{"formula": "ZnGa2O4", "sg": "Imma", "case": "N on O's site, site 8i at 0.24 0.25 1.0", "xc": "r2SCAN with HSE06 band edges", "PL band width W(300 K) for hole capture by the -1 state [eV]": 0.49}
{"formula": "AgMg2AlTe4", "sg": "I-42m, no. 121", "case": "v(Te), Δμ at the growth limit of lowest defect ΔHf", "xc": "r2SCAN+rVV10 with HSE06 band edges", "E_form (EF at midgap) [eV]": 2.65}
{"formula": "Ba2Mg3F10", "sg": "C2/m, no. 12", "case": "Ba(Mg), lattice site 4i, frac. coords [0.43, 0, 0.55]", "xc": "r2SCAN with HSE06 band edges", "(+/0) charge transition level above the VBM [eV]": 2.79, "(+/0) charge transition level below the CBM [eV]": 6.69}
{"formula": "Ge2SeS", "sg": "P21/m, no. 11", "case": "v(S) (q = 0), S-rich chemical potentials", "xc": "r2SCAN+rVV10", "defect formation energy without geometry optimisation [eV]": 2.87, "change in total magnetic moment [μB]": 0.0}
{"formula": "Ba7Bi3O2", "sg": "I4/mmm, no. 139", "case": "(101) surface plane, terminated by a half layer of Ba over BaO", "xc": "r2SCAN+rVV10", "work function Φ [eV]": 2.5}
{"formula": "SrAg2SiS4", "sg": "I222, no. 23", "case": "H(i)", "xc": "r2SCAN with HSE06 band edges", "ZPL of the conduction-band-to-defect transition (initial charge state +1) [eV]": 1.09, "Franck–Condon relaxation energy on electron trapping by the +1 charge state [eV]": 1.45}
{"formula": "Ga3AlSb4", "sg": "P-43m", "case": "O on Sb's site, in the growth that favours it most", "xc": "r2SCAN+rVV10 with HSE06 band edges", "remark": "further charges may be stable", "E_form (EF at midgap) [eV]": 4.22}
{"formula": "CdZnTe2", "sg": "P3m1, no. 156", "case": "v(Cd), Δμ at the growth limit of lowest defect ΔHf", "xc": "r2SCAN+rVV10 with HSE06 band edges", "E_form (EF at midgap) [eV]": 0.63}
{"formula": "LaCuOS", "sg": "P4/nmm, no. 129", "case": "(101) surface plane, terminated by S over CuO, from the bulk band edges", "xc": "r²SCAN", "ionization potential [eV]": 4.5}
{"formula": "alpha-Li5AlO4", "case": "Li(Al), Δμ at the growth limit of lowest defect ΔHf", "xc": "r2SCAN with HSE06 band edges", "remark": "further charges may be stable", "E_form (EF at midgap) [eV]": 0.78}
{"formula": "α-quartz SiO2", "sg": "P3221, no. 154", "case": "C(O)-Hf(Si) complex", "xc": "HSE", "remark": "C_O–Hf_Si(-1) has rearranged away from the named sites", "pairing energy (C(O) (q = -1) + Hf(Si) (q = 0) -> (C(O)–Hf(Si)) (q = -1), positive means attraction) [eV]": 0.55}
{"formula": "CuMgInTe3", "sg": "Cm", "case": "Mg on Cu's site, in the growth that favours it most", "xc": "r2SCAN+rVV10 with HSE06 band edges", "E_form (EF at midgap) [eV]": 0.29}
{"formula": "Mg2Pd3Cu", "sg": "P-3m1, no. 164", "case": "(11-20) surface plane, terminated by Mg2Pd3Cu over Mg2Pd3Cu", "xc": "r²SCAN", "outward relaxation of surface Pd atoms relative to the slab center [Å]": -0.12, "outward relaxation of surface Cu atoms relative to the slab center [Å]": -0.08, "outward relaxation of surface Mg atoms relative to the slab center [Å]": 0.15}
{"formula": "AgCuIn2Se4", "sg": "I-4, no. 82", "case": "(101) surface plane, terminated by Se over In, Se and In, from the bulk band edges", "xc": "r2SCAN+rVV10", "conduction band minimum below the vacuum level [eV]": 5.2}
{"formula": "Cd2TeSe", "sg": "R3m, no. 160", "case": "(01-18) surface plane, terminated by Cd2TeSe over Cd2TeSe, from the bulk band edges", "xc": "r2SCAN+rVV10", "ionization potential [eV]": 5.5}
{"formula": "wurtzite-stannite Cu2CdGeS4", "sg": "Pmn21", "case": "Sb on Ge's site, in the growth that favours it most", "xc": "r2SCAN with HSE06 band edges", "E_form at the VBM (q = +1) [eV]": 0.49, "E_form at the VBM (q = 0) [eV]": 1.40, "E_form at the VBM (q = -1) [eV]": 2.80}
{"formula": "AsO2", "sg": "Pnma, no. 62", "case": "(100) surface plane, terminated by O (out of 3 O) over As, 2 O (out of 3 O) and As", "xc": "r2SCAN+rVV10", "surface formation energy [J/m²]": 0.5}
{"formula": "LaMg2NbN4", "sg": "Pmn21", "case": "(230) surface, ending in half a plane of La2Mg4Nb2N6 over N, from the bulk band edges", "xc": "r²SCAN", "conduction band minimum below the vacuum level [eV]": 0.5}
{"formula": "KAsF6", "sg": "R-3m, no. 166", "case": "Ge(As), Δμ at the growth limit of lowest defect ΔHf", "xc": "r2SCAN with HSE06 band edges", "remark": "further charges may be stable", "E_form at the VBM (q = 0) [eV]": 0.25, "E_form at the VBM (q = -1) [eV]": 3.96}
{"formula": "diamond (C)", "case": "Ge(C)-H(i) complex", "xc": "HSE", "remark": "Ge_C–H_i(0) is lower with its parts further apart", "total spin moment for q = 0 [μB]": 1}
{"formula": "Sc4In2O9", "sg": "P-3c1, no. 165", "case": "Zr(Sc), Wyckoff 4d, x = 1/3, y = 2/3, z = 0.02", "xc": "DD-RSH-CAM", "(+/−) charge transition level above the VBM [eV]": 5.93, "(+/−) charge transition level below the CBM [eV]": 0.58}
{"formula": "Co0.5Zn0.5TiO3", "sg": "R-3, no. 148", "case": "chemically disordered alloy", "xc": "r2SCAN+U", "average Co–O nearest-neighbor distance [Å]": 2.12, "average Zn–O nearest-neighbor distance [Å]": 2.13}
{"formula": "ThBi2", "sg": "P4/nmm", "case": "(101) surface, ending in Bi over Bi and Th", "xc": "r2SCAN+rVV10", "work function Φ [eV]": 4.7}
{"formula": "LaNb3O9", "sg": "P21/m", "case": "(10-1) surface, ending in 2 O over La and O, from the bulk band edges", "xc": "HSE", "ionization potential [eV]": 6.7}
{"formula": "Fe0.5Al0.5F3", "sg": "R-3c, no. 167", "case": "chemically disordered alloy", "xc": "r2SCAN+U", "E_f [eV per atom]": -3.2}
{"formula": "CuNiSbS3", "sg": "P212121, no. 19", "case": "F(S), Wyckoff position 4a (0.21, 0.13, 0.91)", "xc": "r2SCAN with HSE06 band edges", "no. of unpaired electrons for defect charge +1": 0.00, "no. of unpaired electrons for defect charge 0": 1, "no. of unpaired electrons for defect charge -1": 0.00}
{"formula": "Cu2SiSe3", "sg": "Cc", "case": "Si vacancy", "xc": "r2SCAN with HSE06 band edges", "remark": "further charges may be stable", "no. of unpaired electrons for defect charge 0": 0.00, "no. of unpaired electrons for defect charge -1": 1, "no. of unpaired electrons for defect charge -2": 2}
{"formula": "diamond-cubic Ge", "case": "S(Ge)-Sn(Ge) complex", "xc": "r²SCAN", "pairing energy (S(Ge) (q = +2) + Sn(Ge) (q = 0) -> (S(Ge)–Sn(Ge)) (q = +2), positive means attraction) [eV]": 0.31, "pairing energy (S(Ge) (q = +1) + Sn(Ge) (q = 0) -> (S(Ge)–Sn(Ge)) (q = +1), positive means attraction) [eV]": 0.27}
{"formula": "Ag4P2S7", "sg": "C2/c", "case": "Sr on Ag's site, site 8f at 0.04 0.22 0.05", "xc": "r2SCAN with HSE06 band edges", "zero-phonon transition energy for hole capture by the q = -1 defect [eV]": 1.47, "lattice relaxation energy for hole capture by the -1 charge state [eV]": 0.46, "mean energy of the phonons coupled to hole capture by a centre of charge -1 [meV]": 28, "classical barrier ΔEb for non-radiative hole capture in the -1 charge state [eV]": 0.55, "emission peak energy for radiative hole capture in charge state -1 [eV]": 1.01, "PL band width W(300 K) for hole capture by the -1 state [eV]": 0.38}
{"formula": "Sr2PbO4", "sg": "Pbam", "case": "(101) surface, ending in O over O, from the bulk band edges", "xc": "HSE", "ionization potential [eV]": 5.3}
{"formula": "Ti4NiC2", "sg": "Cmcm, no. 63", "case": "(001) surface plane, terminated by Ti over C", "xc": "r²SCAN", "work function Φ [eV]": 3.2}
{"formula": "Ni(O2)2F2", "sg": "Pca21, no. 29", "case": "(010) surface plane, terminated by a half layer of O over O, F, Ni, O, OF, OF, O, Ni, F, O, 2 O and O", "xc": "r2SCAN+rVV10", "half the trace of the surface stress tensor (tensile positive) [N/m]": 0.1}